Relaxed structures from a DFT study of the aqueous cleavage of the Ti-N bond of TiF3-NH2 (a cluster model of the oxidised surface of a nitride of Ti) by H3PO4; 3 further explicit waters

They can include metastable forms and fragments. Learned potentials proposed many of the starting structures.

The reactants' complex (3 F, 11 H, 1 N, 7 O, 1 P and 1 Ti atoms, singlet), relaxed in B3LYP-D4 in a continuum of water:
24
pbc="F F F"
F -0.317 -2.724 2.004
Ti 0.155 -0.991 1.658
F 0.166 0.811 1.207
F 1.221 -0.797 3.109
N -1.542 -0.463 3.008
O 0.891 -0.079 -4.092
P 0.49 0.33 -2.616
O 0.292 1.879 -2.699
O 1.734 0.093 -1.699
O -0.711 -0.454 -2.223
O -1.437 -1.059 0.218
O 0.088 3.005 -0.397
O 1.419 -1.413 0.343
H -1.488 0.512 3.316
H -2.452 -0.581 2.554
H 1.655 0.395 -4.468
H -1.551 -1.043 3.851
H 1.611 -0.533 -0.897
H -1.909 -1.905 0.165
H -1.164 -0.822 -0.72
H 0.858 3.56 -0.196
H 0.133 2.257 0.239
H 0.221 2.357 -1.794
H 1.636 -2.335 0.129

The products' complex (3 F, 11 H, 1 N, 7 O, 1 P and 1 Ti atoms, singlet), relaxed in B3LYP-D4 in a continuum of water:
24
pbc="F F F"
F -1.434 3.423 0.816
Ti -0.871 1.749 0.292
F -1.772 1.982 -1.301
F -1.619 1.016 1.769
N -2.149 -0.325 -2.972
O -0.391 -2.167 0.936
P 0.021 -1.48 -0.422
O -0.339 0.013 -0.333
O 1.596 -1.559 -0.542
O -0.623 -2.186 -1.565
O 0.896 2.243 0.441
O 0.917 -1.128 2.943
O 2.552 0.214 1.164
H -1.79 -0.163 -3.919
H -3.138 -0.593 -3.03
H 0.087 -1.801 1.755
H 1.092 3.145 0.747
H 2.074 -0.919 0.07
H -2.058 0.543 -2.416
H 2.054 1.036 0.922
H 1.401 -1.788 3.463
H 1.608 -0.629 2.445
H 3.485 0.463 1.243
H -1.597 -1.088 -2.504

An intermediate (3 F, 11 H, 1 N, 7 O, 1 P and 1 Ti atoms, singlet), relaxed in B3LYP-D4 in a continuum of water:
24
pbc="F F F"
F 1.06 0.34 3.49
Ti 0.046 -0.405 2.156
F -0.092 -2.024 2.952
F -1.534 0.285 2.752
N 1.989 -1.125 1.364
O -0.486 -3.153 -0.817
P -0.578 -1.679 -0.889
O 0.679 -1.086 -1.647
O -1.87 -1.248 -1.693
O -0.662 -0.947 0.476
O -2.193 1.394 -1.973
O 0.476 1.552 -1.47
O 0.532 1.389 1.168
H 1.954 -2.112 1.095
H 2.293 -0.604 0.537
H 2.727 -1.033 2.066
H 0.712 -0.085 -1.661
H -2.021 -0.263 -1.789
H -0.469 1.673 -1.735
H -2.562 1.659 -2.832
H 0.998 2.214 -1.95
H 0.547 1.488 0.171
H -2.768 1.806 -1.308
H 1.221 1.963 1.538

An intermediate (3 F, 11 H, 1 N, 7 O, 1 P and 1 Ti atoms, singlet), relaxed in B3LYP-D4 in a continuum of water:
24
pbc="F F F"
F 3.256 0.136 0.986
Ti 1.587 0.394 0.332
F 0.857 1.034 1.89
F 2.042 0.205 -1.438
N 2.144 2.5 0.019
O 0.377 -3.72 1.362
P -0.132 -2.452 0.794
O -1.208 -1.834 1.772
O 0.956 -1.371 0.549
O -0.833 -2.715 -0.597
O -0.277 0.985 -0.479
O -2.325 0.525 1.226
O -1.036 -0.756 -2.395
H 2.927 2.597 -0.634
H 1.362 3.036 -0.367
H -0.435 -0.878 -3.148
H -1.622 -0.957 1.528
H 2.418 2.956 0.893
H -0.553 0.444 -1.262
H -1.034 0.926 0.157
H -3.208 0.477 0.823
H -2.428 1.083 2.014
H -1.922 -0.659 -2.781
H -0.911 -1.956 -1.244

An intermediate (3 F, 11 H, 1 N, 7 O, 1 P and 1 Ti atoms, singlet), relaxed in B3LYP-D4 in a continuum of water:
24
pbc="F F F"
F -0.123 2.391 0.757
Ti 0.935 1.401 -0.337
F 1.798 -0.133 -0.978
F -0.331 1.316 -1.687
N 2.018 0.924 1.5
O 1.054 -2.253 0.36
P -0.471 -1.965 0.643
O -0.527 -0.374 0.646
O -1.321 -2.44 -0.583
O -0.923 -2.614 1.887
O -1.059 -1.092 -2.759
O -2.874 0.597 0.964
O 2.088 2.625 -0.909
H 1.533 0.203 2.04
H 2.963 0.577 1.314
H 1.483 -1.593 -0.241
H 2.108 1.744 2.107
H -1.189 -1.925 -1.459
H -0.32 -1.411 -3.301
H -0.792 -0.196 -2.462
H -3.144 0.584 1.896
H -3.527 0.042 0.507
H -1.468 0.016 0.787
H 2.089 3.575 -0.693

The products' complex (3 F, 11 H, 1 N, 7 O, 1 P and 1 Ti atoms, singlet), relaxed in B3LYP-D4 in a continuum of water:
24
pbc="F F F"
F 0.126 -2.357 2.737
Ti -0.404 -0.711 2.191
F -1.995 -0.751 3.062
F 0.466 0.235 3.504
N 0.949 1.801 -1.679
O -2.969 -1.397 -1.139
P -1.481 -0.824 -0.942
O -1.075 -1.252 0.52
O -1.51 0.695 -0.988
O -0.629 -1.522 -1.958
O 1.444 -0.445 1.203
O -0.917 1.256 1.494
O 1.898 -0.875 -1.356
H 1.265 2.459 -0.958
H 1.557 0.96 -1.677
H -3.636 -0.968 -0.576
H 2.112 0.164 1.552
H 1.648 -0.629 0.237
H -0.029 1.479 -1.466
H 2.586 -1.507 -1.61
H -1.173 1.225 0.523
H -0.243 1.947 1.595
H 1.027 -1.241 -1.674
H 0.985 2.26 -2.595
